{"compound": "reaction Rh(C2H4)2(Cp)* → Rh(C2H4)(Cp)* + C2H4* on Si-terminated MnP-type RhSi(011) (axes b < a < c)", "method": "harmonic transition-state theory on RPBE//rev-vdW-DF2", "remark": "the reactant is unbound in this method, so this means little", "log10 of the rate constant of the forward reaction in s⁻¹ at 200 °C": 8.9, "log10 of the rate constant of the forward reaction in s⁻¹ at 300 °C": 9.9, "log10 of the rate constant of the forward reaction in s⁻¹ at 400 °C": 10.6}
{"compound": "AlMe3 adsorbed on fluorinated β-Ga2O3(010), with 2.9 terminal F and 8.7 bridging F per nm²", "system": "adsorbed without dissociation, 0.73/nm²", "method": "RPBE-D3//r²SCAN+rVV10", "remark": "not checked against measurements; partly dissociated, with a bond stretched by over 18%; the surface is metastable, as it has a lower form; at best metastable, as a reacted form is lower in r2SCAN+rVV10", "adsorption energy referenced to ½ (AlMe3)2 [eV]": -1.25}
{"compound": "amorphous phase of In-Ga-Zn-O with 1:3:6 cation stoichiometry", "system": "O atom (bonded to 2 In and 2 Zn at 1.95 to 2.22 Å), defect-free, melt-quenched sample 4", "method": "DFT (r2SCAN)", "remark": "such values missed their lab check; a learned potential made the glass", "C_Q (e²qQ/h) of ¹⁷O [MHz]": 1.99, "asymmetry ηQ of the quadrupole coupling tensor": 0.42}
{"compound": "Si_2O≡Si dangling bond near the Si(001)/SiO2 interface", "system": "1.2 Å into the Si from interface 1, total charge 0, reaction: Si• + HCl → Si-Cl + H", "method": "HISS", "remark": "one path at one site in one model; the released atom ends up bonded, not free; an end point may not be fully relaxed; the path dips below its start; the path dips below its end; not checked against measurements", "ΔE_rxn [eV]": -0.83}
{"compound": "SiMe3F adsorbed on Ru(0001), with a full layer of H in fcc hollows", "system": "adsorbed without dissociation, 0.99/nm²", "method": "r²SCAN+rVV10", "distortion energy of the surface on adsorption [eV]": 0.00, "deformation energy of the adsorbate [eV]": 0.01, "interaction energy of the deformed adsorbate and surface [eV]": -0.41, "non-local van der Waals contribution to the adsorption energy [eV]": -0.32}
{"compound": "manganese–indium neutral-atom pair in isolation", "system": "most stable electronic state found", "method": "scalar-relativistic r²SCAN", "energy of the next electron configuration found above the lowest at 0.3 Å separation [eV]": 0.46, "energy of the next electron configuration found above the lowest at 0.45 Å separation [eV]": 0.67, "energy of the next electron configuration found above the lowest at 0.5 Å separation [eV]": 0.41, "energy of the next electron configuration found above the lowest at 0.6 Å separation [eV]": 0.28, "energy of the next electron configuration found above the lowest at 0.7 Å separation [eV]": 0.60, "energy of the next electron configuration found above the lowest at 0.8 Å separation [eV]": 0.72}
{"compound": "gas-phase reaction Ge(dmamp)2 + HF → GeF(dmamp) + Hdmamp", "system": "dmamp: 1-dimethylamino-2-methyl-2-propoxo", "method": "transition-state theory on ωB97M(2)//PBE0-D3(BJ)", "remark": "not checked against measurements; the reactants first form a complex; the barrier from the reactants' complex may be much higher", "log10 of the rate per molecule in s⁻¹ at a co-reactant partial pressure of 100 Pa and 200 °C": 1.6, "log10 of the rate per molecule in s⁻¹ at a co-reactant partial pressure of 100 Pa and 300 °C": 1.7, "log10 of the rate per molecule in s⁻¹ at a co-reactant partial pressure of 100 Pa and 400 °C": 1.8}
{"compound": "OH-terminated amorphous SiO2 (4.1 OH nm⁻²)", "system": "reaction O-H* + AlMe3 → O-AlMe2* + CH4 (first ligand exchange), lateral cell size 1.45 nm²", "method": "r²SCAN+rVV10", "remark": "one patch of a glass that a learned potential made; charges from the smooth valence density", "Bader partial charge q of the H reaction center in the transition state [e]": 0.50, "Bader partial charge q of the Al reaction center in the transition state [e]": 2.32, "Bader partial charge q of the C reaction center in the transition state [e]": -0.62}
{"compound": "complex formation step NH3 + [V(H2O)6]³⁺ ⇌ [V(NH3)(H2O)5]³⁺ + H2O in aqueous medium", "method": "PBE0-D3(BJ)/SMD//B3LYP-D4 with no outer waters", "remark": "the same calculation in ωB97M-V/SMD missed its lab check; the method's mean absolute error on like measurements is 8.8 log units", "log10 of the complex formation constant at 25 °C": 6.8}
{"compound": "gaseous TeCl", "system": "name: tellurium monochloride", "method": "ωB97M-V//ωB97X-D3(BJ)", "energy change on structural relaxation of the cation after vertical ionization [eV]": -0.06, "negative-ion energy change on relaxing from the neutral's geometry [eV]": -0.12}
{"compound": "monoanion [Si(C2H4NO2)(OH)4]⁻ in water solution", "system": "trigonal bipyramidal, singlet, ligand bound by 1 amine N; ligand, in any protonation state: glycinate", "method": "B3LYP-D4/C-PCM with no outer waters", "silicon–amine nitrogen bond length [Å]": 2.066, "shortest distance from Si to a coordinated hydroxide oxygen [Å]": 1.659, "max. silicon–hydroxide bond length r(Si–OH) [Å]": 1.730}
{"compound": "Ag on Cu's site in amorphous Cu50Zr50", "system": "mean over sites", "method": "RPBE on r²SCAN geometries", "remark": "not checked against measurements; a learned potential made the glass; only 1 site gave a value; sites were chosen for an easy hop of the host's atom", "migration energy for exchange with a neighbouring Cu vacancy [eV]": 1.39}
{"compound": "hydroxylated (-111) face of monoclinic-phase HfO2 with singly coordinated OH at 2.3 nm⁻² and bridging OH at 2.3 nm⁻²", "system": "band of the skeletal bend at C bonded to Mo and O (mixed with the skeletal bend at Mo bonded to five C and O; skeletal bend at O bonded to C and Hf; the 3rd highest in wavenumber of 3 such; 4 modes per cell) at the reacting site after the step Mo(CO)6 → Mo(CO)5* + CO, A_cell = 1.3 nm²", "method": "r²SCAN+rVV10", "remark": "such values missed their lab check in r2SCAN+rVV10; the product may have lower forms", "intensity-weighted band centre (harmonic) [cm⁻¹]": 379, "harmonic wavenumber after deuteration (H → D) [cm⁻¹]": 378}
{"compound": "amorphous InGaZnO4 of low density (5.24 g/cm³)", "system": "O vacancy (charge +1; the missing O was bonded to 1 In, 1 Ga and 1 Zn; nearest metals Ga at 1.6 Å, Zn at 2.4 Å, In at 3.3 Å, Zn at 3.3 Å and Zn at 3.4 Å)", "method": "hybrid DFT (HSE06)", "remark": "not checked against measurements; a learned potential made the glass", "energy relative to the average of the two neighboring charge states (positive if this form is never stable) [eV]": 0.93}
{"compound": "carbon", "space_group": "No. 227", "system": "Au interstitial migration, path: the lowest for long-range travel, charge -1", "method": "hybrid DFT (HSE06)", "remark": "the same calculation in r2SCAN missed its lab check", "migration volume ΔVm = ∂Em/∂P [Å³]": 1.1, "strain derivative of the migration barrier for biaxial strain in the (001) plane (tensile positive), minimum over orientations [meV/%]": -108, "highest slope of migration energy vs. tensile biaxial strain in the (001) plane among hop orientations [meV/%]": -8, "minimum strain derivative of the migration barrier over orientations, uniaxial stress along [110] (tensile strain positive) [meV/%]": -437, "max. dE_m/dε over orientations (uniaxial stress ∥ [110], tensile ε > 0) [meV/%]": 379}
{"compound": "clean Si(001)-(2×1) surface, εxx = εyy = +1.5%", "system": "reaction Si2H6(g) → Si2H5* + H* (dissociative adsorption) at the two atoms of one dimer (bare Si and bare Si), lateral cell area of 2.44 nm²", "method": "RPBE//r²SCAN+rVV10", "remark": "not checked against measurements", "adsorption energy of the reactant before it reacts (negative values mean binding) [eV]": 0.12, "energy of the product relative to the separated reactants [eV]": -1.63}
{"compound": "process Si(OH)2(CH3)(OSiH3) + NH2OH → Si(OH)2(CH3)(ONH2) + SiH3(OH) in the aqueous phase", "system": "1 M undissociated species in pure water, implicit solvent only", "method": "ωB97M-V/SMD//B3LYP-D4", "remark": "checked against only a few measurements", "reaction Gibbs energy ΔrG at 25 °C [kJ/mol]": 18.1, "change in electronic energy on reaction [kJ/mol]": 21.9}
{"compound": "polar orthorhombic (Pca21) HfO2 with Al on 6.25% of the cation sites and compensating vacancies on 1.56% of the O sites", "system": "(111) film at 0% biaxial strain, one quasi-random Hf30Al2O63 cell, lowest unconstrained path found for polarization reversal in 32 formula units", "method": "DFT-PBEsol", "remark": "not checked against measurements", "ferroelectric switching barrier [meV per formula unit]": 40.6}
{"compound": "amorphous phase of In-Ga-Zn-O with 1:1:4 cation stoichiometry", "system": "Zn atom (bonded to 3 O and 1 H; to 4 O without the defect; 1.77 Å from the defect) at an O vacancy holding one H (charge +1; as H on metal; the missing O was bonded to 1 In, 1 Ga and 2 Zn; nearest metals Ga at 1.9 Å, Zn at 2.0 Å, In at 2.5 Å, Zn at 2.6 Å and Zn at 3.3 Å)", "method": "DFT (r2SCAN)", "remark": "not checked against measurements; a learned potential made the glass; without the cell's charged background, about 0.2 eV higher per unit of positive charge; with the core hole its sign may differ", "initial-state Zn 1s core-level binding energy shift relative to the Zn average in the defect-free film [eV]": 0.99, "Zn 1s BE shift (initial state only, same atom, defective minus pristine) [eV]": 0.79}
{"compound": "bond scission of adsorbed CH3CHCHC that gives CH2CHCHC* and H* on tungsten (110)", "method": "rev-vdW-DF2", "d(C–H) at the transition state for the bond being cleaved [Å]": 1.53, "ν‡ (magnitude of the imaginary frequency, fixed slab) [cm⁻¹]": 1130, "net QTAIM charge on the adsorbate in the transition state [e]": -1.54, "change in forward activation energy on including zero-point energy [eV]": -0.15}
{"compound": "CoBe12", "space_group": "I4/mmm", "system": "r2SCAN structure", "method": "hybrid DFT (HSE06)", "specific Sharvin conductance, (001) plane [×10¹⁵ S/m²]": 0.355, "specific Sharvin conductance, (100) plane [×10¹⁵ S/m²]": 0.356, "specific Sharvin conductance, (110) plane [×10¹⁵ S/m²]": 0.344, "specific Sharvin conductance, (101) plane [×10¹⁵ S/m²]": 0.370, "specific Sharvin conductance, (111) plane [×10¹⁵ S/m²]": 0.374}
{"compound": "GaAs", "space_group": "F-43m", "system": "Si on As's site at the Ga core of the 30° Shockley partial, Burgers vector 1/6⟨112⟩, line along ⟨110⟩, glide plane (111), core structure: glide set, with its core atoms paired along the line, one defect per 16.0 Å of line", "method": "DFT (r2SCAN)", "remark": "not checked against measurements; includes the potential of a charged line, which depends on the cell", "+1/-1 charge-state transition energy at the dislocation core, referenced to the bulk valence band edge [eV]": 0.44}
{"compound": "clean Co(0001)", "system": "reaction [C6H5N]H* + Ru(EtCp)2 → [C6H5N]Ru(EtCp)* + EtCpH (Ru(EtCp)2 = bis(ethylcyclopentadienyl)ruthenium) at a full inhibitor layer of aniline (bound by aniline → C6H6N* + ½ H2; 2.0 per nm²), supercell area 1.47 nm², p_gas = 10 Pa", "method": "transition-state theory on r²SCAN+rVV10", "remark": "not checked against measurements; with estimated vibrations", "log10(net TOF / s⁻¹) at 150 °C, without competing reactions": -21.3, "log10(net TOF / s⁻¹) at 250 °C, without competing reactions": -17.5, "log10(net TOF / s⁻¹) at 350 °C, without competing reactions": -14.8}
{"compound": "amorphous Ta2O5 surface with an OH density of 4.7 nm⁻²", "system": "reaction C3H9OSi* + H2O → C3H10OSi + OH* at a full inhibitor layer of (dimethylamino)trimethylsilane (bound by SiMe3(NMe2) + H* → SiC3H9* + C2H7N; 3.9 per nm²), slab cell with a surface area of 1.27 nm²", "method": "HSE06-D3(BJ)//r²SCAN+rVV10", "remark": "r2SCAN+rVV10 missed its lab check on layers' densities and losses; one patch of a glass that a learned potential made; the slab has a lower form", "energy barrier with respect to the adsorbed state [eV]": 0.94, "ETS − E(separated reactants) [eV]": 0.27, "ΔE_rxn (separated reactants → adsorbed products) [eV]": -0.27, "overall reaction energy, separated reactants to separated products [eV]": 0.76, "desorption energy E_des of the gas-phase product [eV]": 1.03}